{"formula": "Tm8Te", "sg": "P-62m", "xc": "r²SCAN", "density [g/cm³]": 9.25, "states at Fermi level [per eV per atom]": 0.88}
{"formula": "Cr3MnFe4Al8Si8H", "sg": "P1", "case": "treated as non-magnetic", "xc": "r²SCAN", "density [g/cm³]": 4.97, "cohesive energy [eV/atom]": 4.22, "states at Fermi level [per eV per atom]": 0.57}
{"formula": "BaLa4Al3Si7", "sg": "P-6m2", "xc": "r²SCAN", "density [g/cm³]": 4.60, "energy above competing phases [meV/atom]": 41, "cohesive energy [eV/atom]": 4.72, "states at Fermi level [per eV per atom]": 0.46}
{"formula": "Ca6Mg2As2Te5", "sg": "R-3m", "xc": "r2SCAN+rVV10", "density [g/cm³]": 4.13, "energy above competing phases [meV/atom]": 5, "cohesive energy [eV/atom]": 4.03}
{"formula": "LiSr15(O2)16", "sg": "Cm", "xc": "r2SCAN0", "density [g/cm³]": 4.65, "energy above competing phases [meV/atom]": 34}
{"formula": "Ba2CaO2Br2", "sg": "I4/mmm", "xc": "r²SCAN", "density [g/cm³]": 4.96, "energy above competing phases [meV/atom]": 51, "cohesive energy [eV/atom]": 4.89}
{"formula": "Lu2Mg3O6", "sg": "Cmc2_1", "xc": "r²SCAN", "density [g/cm³]": 7.08, "energy above competing phases [meV/atom]": 110, "cohesive energy [eV/atom]": 6.07}
{"formula": "Zr8W16O63Se", "sg": "R3", "xc": "r²SCAN", "density [g/cm³]": 5.05, "energy above competing phases [meV/atom]": 57, "cohesive energy [eV/atom]": 6.65}
{"formula": "Sr4As2S", "sg": "I-42d", "xc": "r²SCAN", "density [g/cm³]": 4.31, "energy above competing phases [meV/atom]": 6, "cohesive energy [eV/atom]": 3.93}
{"formula": "Rb7AgCrMo7Sb8O48", "sg": "Cm", "xc": "r²SCAN", "density [g/cm³]": 4.80, "energy above competing phases [meV/atom]": 22, "cohesive energy [eV/atom]": 4.74}
{"formula": "Ti7Ta2Sn2C6As2", "sg": "P2/m", "xc": "GGA-PBEsol", "density [g/cm³]": 7.56, "energy above competing phases [meV/atom]": 32, "states at Fermi level [per eV per atom]": 0.42}
{"formula": "Tl5Ga11O24", "sg": "I4122", "case": "no spin", "xc": "r²SCAN", "density [g/cm³]": 7.82, "cohesive energy [eV/atom]": 4.36}
{"formula": "Rb2CaSe2", "sg": "Ibam", "xc": "r2SCAN+rVV10", "density [g/cm³]": 3.24, "energy above competing phases [meV/atom]": 76, "cohesive energy [eV/atom]": 3.47}
{"formula": "SrAu2Zn9", "sg": "I4_1/amd", "xc": "r²SCAN", "density [g/cm³]": 8.86, "energy above competing phases [meV/atom]": 13, "cohesive energy [eV/atom]": 2.12, "states at Fermi level [per eV per atom]": 0.31}
{"formula": "NaMg2Hf3", "sg": "P-6m2", "xc": "r2SCAN+rVV10", "density [g/cm³]": 7.15, "cohesive energy [eV/atom]": 4.04, "states at Fermi level [per eV per atom]": 0.877}
{"formula": "KLiY2Ge2S6", "sg": "R-3", "xc": "r2SCAN+rVV10", "density [g/cm³]": 3.20, "energy above competing phases [meV/atom]": 146, "cohesive energy [eV/atom]": 4.58}
{"formula": "Cd15Zn16GaPTe31", "sg": "Cm", "xc": "HSEsol", "density [g/cm³]": 5.80, "energy above competing phases [meV/atom]": 23}
{"formula": "Bi4Si3Se12", "sg": "I-43d", "xc": "r²SCAN", "density [g/cm³]": 5.53, "energy above competing phases [meV/atom]": 180, "cohesive energy [eV/atom]": 3.11}
{"formula": "Sr2Rh3", "sg": "R-3m", "xc": "r²SCAN", "density [g/cm³]": 6.97, "energy above competing phases [meV/atom]": 177, "cohesive energy [eV/atom]": 4.06, "states at Fermi level [per eV per atom]": 0.40}
{"formula": "Y2SiBr2", "sg": "P-3m1", "xc": "r2SCAN+D4", "density [g/cm³]": 4.18, "energy above competing phases [meV/atom]": -25}
{"formula": "TiGa2Al2", "sg": "Cmcm", "xc": "r²SCAN", "density [g/cm³]": 5.08, "energy above competing phases [meV/atom]": 99, "cohesive energy [eV/atom]": 3.76, "states at Fermi level [per eV per atom]": 0.38}
{"formula": "TiRh3Al2", "sg": "Cmme", "xc": "r2SCAN-L", "density [g/cm³]": 8.16}
{"formula": "CsCl-type FeSi", "xc": "r²SCAN", "density [g/cm³]": 6.87, "energy above competing phases [meV/atom]": 6, "cohesive energy [eV/atom]": 4.94, "states at Fermi level [per eV per atom]": 0.13, "experimental value": "FeSi (P213): density 6.1 g/cm³ (300 K)"}
{"formula": "Cs3Rb2Ti8O18", "sg": "Pm", "xc": "r²SCAN", "density [g/cm³]": 4.51, "energy above competing phases [meV/atom]": 43, "cohesive energy [eV/atom]": 5.95, "states at Fermi level [per eV per atom]": 0.17}